Calculated properties

Zn2Cd5STe6 (No. 8) by r²SCAN => lattice parameter a 14.79 Å, b-axis length 4.475 Å, lattice parameter c 13.45 Å, crystal density 5.585 g/cm³, average distance from each atom to its closest neighbor 2.651 Å, ∠(a, c) of the conventional cell 95.44 degrees
SnGa2Ir4Sr4Ge (No. 107) by LDA => computed band gap 0.00 eV
NaInMoF6 (P312) by GGA-PBEsol => cell volume per atom 17.5 Å^3/atom
B2 CoTi (No. 221) by MGGAC => magnetic moment per atom 0.45 μB per atom
Cd6S2SeTe3 (No. 156), +2% uniaxial deformation along [0001], cell otherwise fixed by SOGGA11-X => computed smallest direct gap 2.407 eV
C6FI2N3O6 (No. 5), uniaxial [001] strain of +2% by PET-MAD-S 1.6+D3(BJ) (machine-learned potential) => cell volume per atom 16.3 Å^3/atom
Ni4Ir3 (No. 12) by PBEsol+DMFT => computed band gap 0.00 eV
C14N2H6SeS (No. 1) by rVV10 (remark: doubtful) => hole eff. mass (directional harmonic avg.) 0.557 mₑ
InNaAsH (No. 186) by LDA (VWN) => computed smallest direct gap 0.812 eV
SbNSe (No. 14), (001)-plane biaxial strain: +2%, cell clamped out of plane by optB88-vdW => computed band gap 1.12 eV
SnAlLiSc (No. 47), in the unit cell of ScAgAlSn by HSE12s => computed band gap 0.00 eV
MnTa2S2Se4 (No. 156), FM ordering by MS-B86bl => density of states N(E) averaged over approximately E_F ± 0.4 eV 0.526 states/eV per atom, spin polarisation of the electronic states near the Fermi level 1.11 %, maximum local spin moment 3.245 μB
Mg3Nb6O11 (P-3m1), -0.75% biaxial strain in the (0001) plane by r²SCAN => strain energy 1.784 meV per atom, avg. in-plane stress (+ = tension) -2.952 GPa
Pt3W (No. 166) by MACE-MPA-0 (machine-learned potential) => shear modulus (VRH average) 76.72 GPa, isotropic Young's modulus in the Voigt–Reuss–Hill (VRH) scheme 210.1 GPa, C11 371.6 GPa, C12 224.6 GPa, C13 183.3 GPa, C33 485.8 GPa
Ta6W (No. 139) by GGA-PBEsol => computed band gap 0.00 eV
BiCs2SbO4 (No. 5) by GW (G0W0@HSE06) => computed band gap 4.12 eV
AlCuAgCo (No. 47) by MACE-MPA-0 (machine-learned potential) => shear modulus (VRH average) 52.65 GPa, isotropic Young's modulus in the Voigt–Reuss–Hill (VRH) scheme 139.6 GPa, Poisson's ratio (Voigt–Reuss–Hill average) 0.326, v_L (polycrystal) 5.085 km s⁻¹, polycrystalline shear wave velocity 2.583 km s⁻¹, Θ_D (elastic) 361.6 K
ZnCdSr2O2Te2 (No. 156) by MACE-MPA-0 (machine-learned potential) => C44 15.56 GPa, Poisson's ratio (Voigt–Reuss–Hill average) 0.289, v_L (polycrystal) 3.450 km s⁻¹, polycrystalline shear wave velocity 1.878 km s⁻¹, Θ_D (elastic) 212.1 K
Cu3AgS2 (No. 166) by PET-OMAD-S (machine-learned potential) => lowest zone-center optical phonon frequency (negative if imaginary) -42.65 cm-1
InGaZnO4 (indium gallium zinc oxide) (No. 160), biaxially strained by +1.5% in the (10-10) plane by r²SCAN => computed band gap 1.59 eV; vs measured: unstrained InGaZnO4 (phase not stated): band gap = 3.4 eV
ScVO3 (No. 194) by MACE-MPA-0 (machine-learned potential) => shear modulus (VRH average) 42.49 GPa, isotropic Young's modulus in the Voigt–Reuss–Hill (VRH) scheme 116.8 GPa, C11 221.5 GPa, C12 180.1 GPa, C13 89.84 GPa, C33 246.6 GPa
GaScO3 (R3m), on the lattice of GaAlO3 by GGA-PBEsol (remark: without LO-TO splitting) => highest optical phonon frequency at Γ 864 cm-1
Fe4MnV5 (No. 123), biaxially strained by +3% in the (001) plane by GGA-PBEsol => lattice parameter a 2.923 Å, lattice parameter c 13.73 Å, crystal density 7.547 g/cm³, average distance from each atom to its closest neighbor 2.478 Å, minimum first-shell distance around Fe 2.476 Å, distance from Fe to its farthest first-shell neighbor 2.494 Å
HgMgCa2P4 (No. 119) by GGA-PBEsol => density of states N(E) averaged over approximately E_F ± 0.2 eV 0.195 states/eV per atom